Calculations on the vacancy–silicon complex (V<sub>P</sub>–Si<sub>Ga</sub>) in zinc blende gallium monophosphide [F-43m] (charge -1, spin 1/2, about C1 symmetry, nucleus: P with 4 Ga at 2.35 to 2.40 Å, 2.4 Å from the atom with the most spin, mean of 2 alike) with hybrid DFT (HSE06) (remark: a lower, rearranged state exists; the isotropic part lacks core polarization) yield a principal ³¹P hyperfine value (smallest in size) of 86.9 MHz, a principal ³¹P hyperfine value (middle in size) of 89.1 MHz and a principal ³¹P hyperfine value (largest in size) of 124 MHz.

Calculations on interstitial Fe in ZnTe [F-43m] with r²SCAN+rVV10 (remark: a lower state may be missing) yield a unpaired electrons (charge +2) of 4, a unpaired electrons (charge +1) of 3, a local moment on the Fe atom (charge +2, in its PAW sphere) of 3.37 μB and a local moment on the Fe atom (charge +1, in its PAW sphere) of 2.86 μB.

Calculations on aqueous-phase Zn–O bond scission by HF in the Zn(OH)(H<sub>2</sub>O)<sub>2</sub>–OZn(OH)(H<sub>2</sub>O)<sub>2</sub> cluster model of In-, Ga-, Zn- or Sn-based oxides (IGZO, ITO, etc.) (microsolvated by 3 extra waters, 1 mol/L etchant, metal binds the entering ligand first) with B3LYP-D4/C-PCM (remark: this method missed its lab check; the metal has fewer neighbors than in many solids, so may react far more easily than its film; the metal may hold too few waters; ωB97M-V's barriers on metals are below measured ones; forms with a further bridge, which can be much lower, were left out) yield a Gibbs energy rise at 25 °C (between the two points that set ωB97M-V's barrier) of 26.3 kJ/mol.

With r²SCAN on HSE06 geometries, we obtain for the copper–aluminum complex (Cu<sub>Zn</sub>–Al<sub>Zn</sub>) in wurtzite zinc monoxide (charge +1, spin 1/2, about Cs symmetry, nucleus: O with 1 Cu at 1.93 Å and 3 Zn at 1.97 to 1.99 Å, 1.93 Å from the atom with the most spin, mean of 2 alike) a quadrupole coupling eQVzz/h of ¹⁷O of -1.25 MHz and a net spin on the atom (in its Voronoi cell) of 0.073 electrons.

Calculations on the aqueous cleavage of the Si-O bond of Si(OH)2-O in the ring Si(OH)2O(Si(OH)2O)2 (a cluster model of strained SiO2) by HF2⁻ (associative attack at 1 molar etchant, with 3 more water molecules included explicitly) with r²SCAN-D4/SMD//B3LYP-D4 (remark: this method missed its lab check) yield a Gibbs energy of the intermediate relative to the separated reactants (adduct, 25 °C) of 1.2 kJ/mol.

Calculations on a Ga atom (bonded to 4 O at 1.82 to 1.87 Å) in amorphous ternary oxide containing gallium and zinc in a mole ratio of 1 to 5 (pristine structure from quench run 7) with LAK on r²SCAN geometries (remark: such values missed their lab check; a learned potential made the glass; the sign means little, as η is near 1) yield a quadrupole coupling C_Q of ⁷¹Ga of 7.9 MHz.

With DFT (r2SCAN), we obtain for the fluorine interstitial in Ni<sub>2</sub>Al<sub>3</sub> [P-3m1] (lowest-energy F interstitial, CN = 2 Al, off-lattice displacement of host Ni, reference reaction: HF gives up F and forms H<sub>2</sub>) (remark: not checked against measurements) a solution energy (without zero-point energy) of 0.23 eV and a solution energy (with zero-point energy) of 0.17 eV.

Calculations on an O atom (bonded to 3 Zn; to 4 Zn without the defect; 3.97 Å from the defect) at an O vacancy with one H 3.9 Å away (charge -1; as H on metal; the missing O was bonded to 1 Ga and 3 Zn; the metals nearest to the vacant site are Zn at 1.5 Å, Zn at 1.6 Å, Zn at 1.8 Å, Zn at 2.0 Å and Zn at 3.3 Å) in amorphous ternary oxide containing gallium and zinc in a mole ratio of 1 to 2 with LAK on r²SCAN geometries (remark: such values missed their lab check; a learned potential made the glass; metals trap two of the electrons, and in HSE06 such forms are almost never as stable as charge +1) yield a quadrupole coupling C_Q of ¹⁷O of 3.98 MHz.

With r²SCAN+rVV10, we obtain for a single In adatom on Hf(0001) (remark: this method missed its lab check on barriers; the slab's magnetism may be an artefact) a hopping diffusion barrier in the easiest direction of 0.180 eV.

Calculations on P on Si's site next to Si on Hf's site in HfSiO4 [I41/amd] (charge +1, Cs symmetry, atom: the defect's P, with 4 O as neighbours) with DFT (r2SCAN) (remark: the structure may be metastable in r2SCAN) yield an on-site force constant (stiffest axis, with all other atoms held) of 73.7 eV/Å², an on-site force constant (middle axis, with all other atoms held) of 68.6 eV/Å² and an on-site force constant (softest axis, with all other atoms held) of 49.3 eV/Å².

Calculations on an O atom (bonded to C and Hf, and to Mo of the surface) of intact adsorbed Hf(MeCp)2Me(OMe) on adsorbate-free Mo(110) (adsorption density 0.65 nm⁻²) with RPBE ΔSCF on r²SCAN+rVV10 geometries (remark: not checked against measurements; partly dissociated, with a bond stretched by over 18%; at best metastable, as a reacted form is lower) yield a core-level O 1s binding-energy shift (relative to O bonded to C and Hf in gaseous Hf(MeCp)2Me(OMe), after adding the adsorbate-free surface's work function) of 0.19 eV.

With rev-vdW-DF2//r²SCAN+rVV10, we obtain for initially bare hexagonal La2O3(0001), after replacing 1.7 O per nm² by 2 F each (1.20 nm² cell) a shift of the vacuum level from the unmodified surface (against the potential deep in the slab) of 0.21 eV.

Calculations on a barium-for-indium substitution in ZnInGaO<sub>4</sub> (IGZO) [R3m] with hybrid DFT (HSE06) (remark: not checked against measurements) yield a highest stable charge of 1 e.

Calculations on the recoil ejection of SO2 from the surface of monolayer of MoS<sub>2</sub> to which 11.5 O per nm² have been added (COM kick to SO<sub>2</sub> along the outward normal, 2 S-O bonds to slab, group's S at depth 3.55 Å from topmost atom, A<sub>cell</sub> = 1.40 nm², T = 0 K) with r²SCAN molecular dynamics (remark: not checked against measurements; may be off, as the trajectory didn't conserve energy well; the threshold for a recoil of one of its atoms alone could be quite different) yield a threshold recoil energy (at which the S leaves as SO3) of 2.70 eV.

Calculations on N on O's site next to Zn on Sn's site in rutile SnO2 [P42/mnm] (charge -2, spin 1/2, about C2v symmetry, nucleus: O with 2 Sn at 1.98 to 2.00 Å and 1 Zn at 2.14 Å, 2.95 Å from the atom with the most spin, mean of 4 alike) with r²SCAN on HSE06 geometries (remark: the sign means little, as η is near 1) yield a quadrupole coupling eQVzz/h of ¹⁷O of 5.61 MHz.

Calculations on the recoil ejection of SiI from the surface of Si(111), with one H on each top Si atom, then modified (H replaced by I: 2.6 per nm²) (kick along the outward normal to the group SiI as a whole, which has 3 Si-Si bonds to the surface and whose Si lies 2.48 Å below the highest atom, 1.15 nm² cell at 0 K, one trajectory after a recoil of 29.13 eV) with r²SCAN molecular dynamics yield a gain in potential energy (at 65.32 fs) of 8.35 eV.

Calculations on a Ga atom (bonded to 4 O; 3.32 Å from the defect) at an O vacancy holding one H (charge +1; as H on metal; the missing O was bonded to 2 In and 2 Ga; nearest metals In at 1.9 Å, Ga at 2.0 Å, In at 2.1 Å, Ga at 2.9 Å and Ga at 3.6 Å) in amorphous ternary oxide containing indium and gallium in a mole ratio of 2 to 1 with DFT (r2SCAN) (remark: such values missed their lab check; a learned potential made the glass; includes a lasting rearrangement of the glass) yield a quadrupole coupling C_Q of ⁷¹Ga of 19.4 MHz and a field-gradient asymmetry η of 0.68.

With HSE06 ΔSCF on r²SCAN+rVV10 geometries, we obtain for a C atom (in C9H21O3Ti; bonded to 3 H and C; one of 6 alike) of the adsorbed product of the step O-H* + Ti(OiPr)4 → O-Ti(OiPr)3* + iPrOH on hydroxylated monoclinic HfO<sub>2</sub>(001) surface (7.6 bridging OH/nm²) (adsorption density 0.95 nm⁻²) (remark: its lab check passed, but had no case like this; the product may have lower forms) a core-level C 1s binding energy (from the vacuum level of the adsorbate-free surface, calibrated to one measured line) of 289.82 eV.

Calculations on the vacancy–scandium complex (V<sub>O</sub>–Sc<sub>Hf</sub>) in ordered Hf<sub>0.5</sub>Zr<sub>0.5</sub>O<sub>2</sub> [Pc] (at an O site coordinated by 2 Hf and 2 Zr (mean distance 2.19 Å), magnetic moment 1 μB in charge state -2 and 0 μB in charge state -3, metastable configuration in charge state -3) with hybrid DFT (HSE06) (remark: the pair isn't bound at some charges; such energies were too low in their lab check) yield a vertical photoionization energy (electron release from charge -3) of 0.82 eV.

Calculations on the reaction Hf(N(CH3)2)3(Cp)* + H* → Hf(N(CH3)2)2(Cp)* + HN(CH3)2* on Hf/N-terminated HfN(100) with harmonic transition-state theory on RPBE//rev-vdW-DF2 (remark: a lower path, on which other bonds change too, may exist; only an estimate, as no saddle converged) yield a log10 of the forward rate constant in s⁻¹ (200 °C, per site at unit coverages) of -7.3, a log10 of the forward rate constant in s⁻¹ (300 °C, per site at unit coverages) of -3.4, a log10 of the forward rate constant in s⁻¹ (400 °C, per site at unit coverages) of -0.7 and a log10 of the backward rate constant in s⁻¹ (300 °C, per site at unit coverages) of -10.5.

Calculations on the surface reaction Ru(CO)<sub>5</sub>_ads → Ru(CO)<sub>4</sub>_ads + CO_ads on Ru(0001) with an O precoverage of 10.1 × 10¹⁴ atoms/cm² (supercell area of 1.59 nm²) with rev-vdW-DF2 (remark: this method missed its lab check on clean surfaces' barriers; the top lies below the separated reactants or products) yield an energy of the transition state relative to the gas-phase reactant of -2.16 eV and an energy of the transition state less that on the clean surface, both relative to the gas of 2.35 eV.

With PBEsol ΔSCF on HSE06 geometries, we obtain for an O atom (bonded to 1 H at 0.97 Å and 3 In at 2.11 to 2.35 Å; bonded to the added H; 2.3 Å into the amorphous In2O3 from the interface) at an O vacancy with added NH (charge +5; spin moment 1 μB; 1.3 Å into the amorphous In2O3 from the interface) in a stack of a-HfO<sub>2</sub>/a-In<sub>2</sub>O<sub>3</sub> stack (remark: atoms' shifts narrowly missed their lab check; one small model of the interface; the mean of any spin-split line; includes a wider rearrangement of the stack; atoms move off their sites; the passivant doesn't stay bonded at the defect) a core-level O 1s binding-energy shift (relative to the mean line inside the amorphous In2O3 without the defect) of 2.20 eV.

Calculations on the reaction Ti(CH3CH(CH3)O)4* → TiO(CH3CH(CH3)O)3* + CH3CHCH3* on N/Ti-terminated TiN(100) with rev-vdW-DF2 yield a C-O distance in the transition state (breaking bond) of 2.09 Å, a magnitude of the transition state's imaginary frequency (rigid slab) of 420 cm-1, a net Bader charge on the adsorbate in the transition state of -1.08 e and a zero-point correction to the forward barrier of -0.14 eV.

Calculations on interstitial H in amorphous In-Si oxide (In:Si = 14:1) with hybrid DFT (HSE06) (remark: a learned potential made the glass; not checked against measurements; the RPA puts such levels lower in energy) yield a standard deviation over sites of the transition level (+1/-1, counting only the hydride at -1) of 0.16 eV.

With harmonic transition-state theory on r²SCAN+rVV10//rev-vdW-DF2, we obtain for the dissociation SiH<sub>2</sub>I<sub>2</sub>* → SiHI<sub>2</sub>* + H* on the Ni-terminated δ-Ni<sub>2</sub>Si(100) surface (axis setting b < a < c) precovered with 22.9 Ni atoms per nm² (supercell area of 1.05 nm²) (remark: the same calculation in rev-vdW-DF2 missed its lab check on clean surfaces' barriers; may include the slab's own magnetism; it may split as it lands; the saddle is mainly another motion than the bond's breaking; further bonds break past the saddle) a log10 of the forward rate constant in s⁻¹ (200 °C) of 11.5, a log10 of the forward rate constant in s⁻¹ (300 °C) of 11.6 and a log10 of the forward rate constant in s⁻¹ (400 °C) of 11.8.

With LAK on r²SCAN geometries, we obtain for an O atom (bonded to 3 Ga; 3.53 Å from the defect) at interstitial H (charge +1; as a hydroxyl; nearest metals Ga at 2.3 Å, Ga at 2.4 Å, Ga at 2.7 Å, Ga at 2.9 Å and Ga at 3.1 Å) in amorphous ternary oxide containing gallium and zinc in a mole ratio of 5 to 1 (remark: such values missed their lab check; a learned potential made the glass) a quadrupole coupling C_Q of ¹⁷O of 4.92 MHz.

Calculations on VSi<sub>2</sub> (vanadium disilicide) [P6<sub>2</sub>22] (C40 phase, pure shear stress on the (0001) plane in the [-12-10] direction) with RPBE yield a true shear stress (at 19.2% shear strain) of 21.1 GPa, a true shear stress (at 20% shear strain) of 21.2 GPa, a true shear stress (at 21% shear strain) of 21.0 GPa and a true shear stress (at 24.5% shear strain) of 7.69 GPa.

With DFT (r2SCAN), we obtain for the vacancy–calcium complex (V<sub>Al</sub>–Ca<sub>Al</sub>) in α-aluminum(III) oxide [R-3c] (defect charge of -2) (remark: such values missed their lab check) an initial-state O 1s binding-energy shift from the perfect crystal (one atom 1.1 Å from the defect's centre) of -1.61 eV, an initial-state O 1s binding-energy shift from the perfect crystal (one atom 1.9 Å from the defect's centre) of -1.02 eV, an initial-state O 1s binding-energy shift from the perfect crystal (one atom 2.1 Å from the defect's centre) of -1.17 eV, an initial-state O 1s binding-energy shift from the perfect crystal (one atom 2.2 Å from the defect's centre) of -0.90 eV, an initial-state O 1s binding-energy shift from the perfect crystal (one atom 2.4 Å from the defect's centre) of -1.14 eV and an initial-state O 1s binding-energy shift from the perfect crystal (one atom 2.7 Å from the defect's centre, the lower in value of 2 sorts there) of -1.42 eV.

Calculations on tetragonal (P42/nmc) Hf0.5Zr0.5O2 with Ca on 3.12% of the cation sites, compensating vacancies on 1.56% of the O sites and uncompensated vacancies on 1.56% of the O sites (stress-free, one quasi-random Zr16Hf15CaO62 cell) with hybrid DFT (HSE06) (remark: not checked against measurements) yield a shortest edge of the pseudocubic cell of 5.076 Å, a middle edge of the pseudocubic cell of 5.079 Å and a longest edge of the pseudocubic cell of 5.180 Å.

Calculations on an O atom (bonded to 1 Ga and 2 Zn; 3.84 Å from the defect) at an O vacancy (charge +2; the missing O was bonded to 2 Ga and 1 Zn; nearest metals Ga at 1.7 Å, Ga at 2.3 Å, Zn at 2.5 Å, Ga at 3.4 Å and Zn at 3.7 Å) in amorphous 2:3:1 indium-gallium-zinc oxide with DFT (r2SCAN) (remark: such values missed their lab check; a learned potential made the glass; includes a lasting rearrangement of the glass) yield a quadrupole coupling C_Q of ¹⁷O of 3.77 MHz and a field-gradient asymmetry η of 0.55.

Calculations on a Si atom (bonded to 2 Si at 2.36 to 2.48 Å and 1 Ge at 2.39 Å; 2.1 Å from the defect's centre; 6.3 Å into the Si0.5Ge0.5 from the interface) at a Si vacancy (charge 0; 7.7 Å into the Si0.5Ge0.5 from the interface) in a stack of coherent Si<sub>0.5</sub>Ge<sub>0.5</sub>/Si(001) heterostructure with Si<sub>0.5</sub>Ge<sub>0.5</sub> strained to the substrate with HSE06 ΔSCF (remark: atoms' shifts narrowly missed their lab check; one small model of the interface; the frozen core made Si's shifts 12% too large in test molecules) yield a core-level Si 2p binding-energy shift (relative to the mean line inside the Si0.5Ge0.5 without the defect) of 0.11 eV.

Calculations on NH<sub>3</sub>(ads) on Rh(111) (1.9 CH3C5H4/nm² preadsorbed) (supercell area of 1.57 nm²) with rev-vdW-DF2 (remark: this method missed its lab check on clean surfaces) yield an adsorption energy (negative if bound) of -0.87 eV.